Calculated properties

Compound	Symmetry	System	Theory	Remark	Result	measured
B2Fe3Mn	Fmm2	-	PBE	-	total magnetic moment per atom 1.06 μB per atom	-
La3SiI5	P-1	-	PET-OMAD-S (machine-learned potential)	-	V/N 39.1 A^3/atom	-
MoNW	R3m	-	r2SCAN	-	density of states within about 0.2 eV of the Fermi energy 0.525 states/eV per atom; average electron speed at the Fermi level 3.999 10⁵ m/s	-
dolomite-type MgCdC2O6	R-3	+1.8% shear strain between [1-100] and [0001]	WC	-	E_strain 0.480 meV/atom; shearing stress 0.771 GPa	-
hafnium dioxide	P4_2/nmc	-1.6% uniaxial strain parallel to [100]	r2SCAN	-	E_strain 2.181 meV/atom; σ (uniaxial, tension positive) -3.957 GPa	-
Ti7V	P-6m2	+2% biaxial strain in the (0001) plane	PBEsol	-	density of states within about 0.2 eV of the Fermi energy 1.381 states/eV per atom; E_strain 5.072 meV/atom; mean in-plane normal stress in the tension-positive convention 2.973 GPa	-
MnNi2Si	Fm-3m	-	PBEsol	-	total magnetic moment per atom 0.95 μB per atom	-
α-GeSe	Pnma	-	r2SCAN+rVV10	-	longest center-to-vertex distance in the Se coordination polyhedron 2.562 Å	-
Ba3O9Ti2Zr	P4/mmm	sheared by +3% between the [110] and [001] axes	TASK	-	calculated band gap E_g 2.53 eV	-
Mg2CdZnO4	Cm	-	PBE	-	m_h* (harmonic average over directions) 0.841 m₀	-
ferrous bromide	-	nanosheet	HSE06	-	largest local magnetic moment (spin contribution) 3.639 Bohr magnetons	-
Ca2P2Pb	P-4m2	-	PBE	-	cell length a 4.122 Å; unit cell dimension c 7.914 Å; calculated density 4.313 g/cm³; average nearest-neighbor distance 2.958 Å	-
Ba2HfSe6Zr	P-3m1	-	PBEsol	-	cell length a 7.084 Å; unit cell dimension c 6.275 Å; calculated density 6.199 g/cm³; average nearest-neighbor distance 2.829 Å	-
HfSTe	-	sheet, +1% biaxial strain in its plane	LDA	-	density of states within about 0.2 eV of the Fermi energy 0.237 states/eV per atom; E_strain 0.737 meV/atom; mean in-plane stress (σ_xx + σ_yy)/2 (negative in compression) 0.618 N/m	-
R8 elemental silicon	R-3	+0.5% uniaxial strain parallel to [0001]	r2SCAN	without LO-TO splitting	highest Γ-point phonon frequency 477 cm-1	unstrained Si (diamond, Fd-3m): highest zone-centre phonon 15.56 THz (Raman spectroscopy)
Ge2SbScTe5	P3m1	-	LDA	-	calculated direct band gap 0.466 eV	-